First-principles data

Calculations on 2,2,6,6-tetramethyl-3,5-heptanedione (enol) adsorbed on amorphous SiO2 with 4.1×10¹⁴ OH/cm² (1.45 nm² surface unit cell) with transition-state theory on optB88-vdW//r2SCAN+rVV10 (remark: not checked against measurements; one patch of a glass that a learned potential made; the slab has a lower form) yield an Arrhenius desorption activation energy of the intact molecule at 250 °C of 1.40 eV, a log10 of the first-order rate constant for molecular desorption in s⁻¹ at 150 °C of 1.7, a log10 of the first-order rate constant for molecular desorption in s⁻¹ at 250 °C of 5.0, a log10 of the first-order rate constant for molecular desorption in s⁻¹ at 350 °C of 7.1 and a log10 of the first-order rate constant for molecular desorption in s⁻¹ at 450 °C of 8.7. With transition-state theory on optB88-vdW//r2SCAN+rVV10, we obtain for MoO2Cl2 adsorbed on a full inhibitor layer of butylamine (bound by BuNH2 → C4H11N*; 1.7 per nm²), less one molecule per cell, on amorphous Si3N4 with 4.3 NH2 and 4.3 NH per 100 Å² of surface (1.16 nm² surface unit cell) (remark: not checked against measurements; one patch of a glass that a learned potential made; the slab has a lower form; with estimated vibrations) an Arrhenius desorption activation energy of the intact molecule at 400 °C of 1.53 eV, a log10 of the first-order rate constant for molecular desorption in s⁻¹ at 250 °C of 2.5, a log10 of the first-order rate constant for molecular desorption in s⁻¹ at 400 °C of 5.9 and a log10 of the first-order rate constant for molecular desorption in s⁻¹ at 550 °C of 7.9. Calculations on (cyclopentadienyl)tris(dimethylamido)hafnium adsorbed on a full inhibitor layer of N,N-dimethylaniline (bound by PhNMe2 → C8H10N* + ½ H2; 2.0 per nm²) on bare W(110) (1.48 nm² cell) with transition-state theory on optB88-vdW//r2SCAN+rVV10 (remark: not checked against measurements; with estimated vibrations) yield an Arrhenius desorption activation energy of the intact molecule at 250 °C of 0.99 eV, a log10 of the first-order rate constant for molecular desorption in s⁻¹ at 150 °C of 7.3, a log10 of the first-order rate constant for molecular desorption in s⁻¹ at 250 °C of 9.6 and a log10 of the first-order rate constant for molecular desorption in s⁻¹ at 350 °C of 11.1. With transition-state theory on r2SCAN+rVV10, we obtain for WCl5 adsorbed on a full inhibitor layer of (dimethylamino)trimethylsilane (bound by SiMe3(NMe2) + H* → SiC3H9* + C2H7N; 2.7 per nm²) on amorphous Al2O3 with 7.2×10¹⁴ OH/cm² (1.11 nm² surface unit cell) (remark: not checked against measurements; one patch of a glass that a learned potential made; the slab has a lower form; with estimated vibrations) an Arrhenius desorption activation energy of the intact molecule at 400 °C of 0.53 eV, a log10 of the prefactor of molecular desorption in s⁻¹ at 400 °C of 16.7, a log10 of the first-order rate constant for molecular desorption in s⁻¹ at 250 °C of 11.5 and a log10 of the first-order rate constant for molecular desorption in s⁻¹ at 400 °C of 12.7. Calculations on tetrakis(dimethylamido)hafnium adsorbed on a full inhibitor layer of butylamine (bound by BuNH2 → C4H10N* + ½ H2; 2.5 per nm²) on bare ruthenium(0001) (1.57 nm² surface unit cell) with transition-state theory on optB88-vdW//r2SCAN+rVV10 (remark: not checked against measurements; with estimated vibrations) yield an Arrhenius desorption activation energy of the intact molecule at 250 °C of 1.11 eV, a log10 of the first-order rate constant for molecular desorption in s⁻¹ at 150 °C of 5.8, a log10 of the first-order rate constant for molecular desorption in s⁻¹ at 250 °C of 8.4 and a log10 of the first-order rate constant for molecular desorption in s⁻¹ at 350 °C of 10.1. With transition-state theory on ωB97M-V//r2SCAN+rVV10, we obtain for H2 adsorbed on amorphous Ta2O5 with 4.7 OH per nm², carrying the product of Mo(CO)6 → Mo(CO)5* + CO (1.27 nm² cell) (remark: not checked against measurements; one patch of a glass that a learned potential made; the slab has a lower form) an Arrhenius desorption activation energy of the intact molecule at 250 °C of 0.09 eV, a log10 of the first-order rate constant for molecular desorption in s⁻¹ at 150 °C of 11.6, a log10 of the first-order rate constant for molecular desorption in s⁻¹ at 250 °C of 11.8, a log10 of the first-order rate constant for molecular desorption in s⁻¹ at 350 °C of 12.0 and a log10 of the first-order rate constant for molecular desorption in s⁻¹ at 450 °C of 12.0. With transition-state theory on r2SCAN+rVV10, we obtain for HfCl4 adsorbed on a full inhibitor layer of 3-hexyne (bound by hexyne + H* → C6H11*; 2.5 per nm²), less one molecule per cell, on amorphous HfO2 with 6.7 OH per nm² (1.19 nm² cell) (remark: not checked against measurements; one patch of a glass that a learned potential made; with estimated vibrations) an Arrhenius desorption activation energy of the intact molecule at 250 °C of 1.84 eV, a log10 of the prefactor of molecular desorption in s⁻¹ at 250 °C of 17.7, a log10 of the first-order rate constant for molecular desorption in s⁻¹ at 150 °C of -4.2, a log10 of the first-order rate constant for molecular desorption in s⁻¹ at 250 °C of 0.0 and a log10 of the first-order rate constant for molecular desorption in s⁻¹ at 350 °C of 2.8.